First-principles data

Li4Pt5 (I4/mmm) was studied in PET-OMat-S (machine-learned potential), where its ΔEf equals -0.46 eV/atom.
Within MACE-MPA-0 (machine-learned potential), GaCa2NaO4 (I-42m) (remark: doubtful: it relaxed to a cell whose proportions differ from the given one's by over 8%) is found to have a ΔEf of -2.46 eV/atom.
Ag3Mg (Pmmn) was studied in PET-MAD-S 1.6 (machine-learned potential), where its ΔEf equals -0.13 eV/atom.
Within r²SCAN, GaIn2P2As (Imm2) is found to have a ΔEf of -0.39 eV/atom.
Hg2SnPb2Se5 (I4mm) was studied in HSE06 (remark: doubtful: it includes the strain energy of another functional's geometry), where its ΔEf equals -0.34 eV/atom.
Within PET-OMat-S (machine-learned potential), PtEu (Cmcm) is found to have a ΔEf of -0.97 eV/atom.
Within rVV10, IrOBr (Pmmn) is found to have a ΔEf of -0.42 eV/atom.
Within r²SCAN, TaCoNi2O6 (R3) is found to have a ΔEf of -1.81 eV/atom.
Within HSE06, Ga2AlZn3Hf (P1) (remark: doubtful: it includes the strain energy of another functional's geometry) is found to have a ΔEf of -0.20 eV/atom.
La10Ag8ZnPt (I4/mmm) was studied in HSE06 (remark: doubtful: it includes the strain energy of another functional's geometry), where its ΔEf equals -0.37 eV/atom.
Within PBEsol, RhAuRb2F6 (Fm-3m) is found to have a ΔEf of -1.81 eV/atom.
Within PET-MAD-S 1.6+D3(BJ) (machine-learned potential), KIBr2 (P6_3/mmc) (remark: doubtful: it relaxed to a cell whose proportions differ from the given one's by over 8%) is found to have a ΔEf of -1.24 eV/atom.
Au2Ge (Fm-3m) was studied in PET-OMat-S (machine-learned potential), where its ΔEf equals 0.05 eV/atom.
Within PET-OMat-S (machine-learned potential), Ni2Pt4PdMnFe4 (P4mm) is found to have a ΔEf of -0.16 eV/atom.
Hf2S2SeTe (P21/m) was studied in optB88-vdW (remark: doubtful: it includes the strain energy of another functional's geometry), where its ΔEf equals -1.44 eV/atom.
Ni4VZr2Si4 (Imm2) was studied in MACE-MPA-0 (machine-learned potential), where its ΔEf equals -0.76 eV/atom.
Within SevenNet-l3i5 (machine-learned potential), HfWSSe2Te (P3m1) (remark: doubtful: it includes the strain energy of another functional's geometry) is found to have a ΔEf of -0.80 eV/atom.
Cd2SrBr6 (C2/m) was studied in SevenNet-l3i5+D3(BJ) (machine-learned potential), where its ΔEf equals -1.44 eV/atom.
Sn2Co4Fe3 (P-3m1) was studied in OFR2 (remark: doubtful: it includes the strain energy of another functional's geometry), where its ΔEf equals -0.01 eV/atom.
Within HSE06, GaIn6P2Sb5 (R3m) (remark: doubtful: it includes the strain energy of another functional's geometry) is found to have a ΔEf of -0.18 eV/atom.
GaBa4 (I4/m) was studied in PET-OMAD-S (machine-learned potential), where its ΔEf equals -0.17 eV/atom.
Within r²SCAN+D3(BJ), Ga3InTe2Se2 (Cm) is found to have a ΔEf of -0.49 eV/atom.
Within PBEsol, InAg6Ni2 (Immm) is found to have a ΔEf of 0.10 eV/atom.
Within HSE06, ordered Sn0.5Si6.5Pb (P-42m) (remark: doubtful: it includes the strain energy of another functional's geometry) is found to have a ΔEf of 0.19 eV/atom.
Cu2Sn3GeTe6 (C2/m) was studied in PBEsol, where its ΔEf equals -0.13 eV/atom.
Within PBEsol, AlCu2Co2Ni (Imm2) is found to have a ΔEf of 0.01 eV/atom.
SnGa4Ca5 (P4/mmm) was studied in r²SCAN+SOC (remark: doubtful: it includes the strain energy of another functional's geometry), where its ΔEf equals -0.51 eV/atom.
Cd5SSe3Te (I4mm) was studied in r²SCAN, where its ΔEf equals -0.58 eV/atom.
strontium zirconium selenide (Pnma) was studied in PET-OMAD-S (machine-learned potential), where its ΔEf equals -1.63 eV/atom.
PtV2Nb2 (Pm) (ordered, space group Pm, 55% unlike pairs) was studied in AM05 (remark: doubtful: it includes the strain energy of another functional's geometry), where its ΔEf equals -0.15 eV/atom.
ordered Cs1.5Na1.5As (P3m1) was studied in SCAN (remark: doubtful: it includes the strain energy of another functional's geometry), where its ΔEf equals -0.42 eV/atom.
Within PET-MAD-S 1.6 (machine-learned potential), sodium hexafluorohafnate (P-31m) is found to have a ΔEf of -3.67 eV/atom.